First-principles data

Zn2Ga5Al2 in Ima2 was studied in r2SCAN meta-GGA, where its electric field gradient (EFG) V_zz at aluminum nuclei equals 1.55 ×10²¹ V/m², its asymmetry parameter of the electric field gradient at Al equals 0.63, its Al quadrupolar coupling constant C_Q (absolute value) equals 5.48 MHz and its highest ν_NQR(Al) equals 1.54 MHz. Within r2SCAN meta-GGA, Mg2HfNbN4 in P2/m is found to have an electric field gradient (EFG) V_zz at hafnium nuclei of 1.07 ×10²¹ V/m², an asymmetry parameter of the electric field gradient at Hf of 0.07, a Hf quadrupolar coupling constant C_Q (absolute value) of 87.0 MHz, a highest ν_NQR(Hf) of 18.6 MHz, an electric field gradient (EFG) V_zz at niobium nuclei of 2.28 ×10²¹ V/m² and an asymmetry parameter of the electric field gradient at Nb of 0.40. Within r2SCAN meta-GGA, AuZn2 in I4/mmm is found to have an electric field gradient (EFG) V_zz at zinc nuclei of -2.98 ×10²¹ V/m², an asymmetry parameter of the electric field gradient at Zn of 0.00, a Zn quadrupolar coupling constant C_Q (absolute value) of 8.79 MHz and a highest ν_NQR(Zn) of 2.64 MHz. La6RuRhIn2 in R-3 was studied in r2SCAN meta-GGA, where its electric field gradient (EFG) V_zz at lanthanum nuclei equals 7.78 ×10²¹ V/m², its asymmetry parameter of the electric field gradient at La equals 0.37, its La quadrupolar coupling constant C_Q (absolute value) equals 38.7 MHz, its highest ν_NQR(La) equals 8.18 MHz, its electric field gradient (EFG) V_zz at ruthenium nuclei equals 0.92 ×10²¹ V/m² and its asymmetry parameter of the electric field gradient at Ru equals 0.00.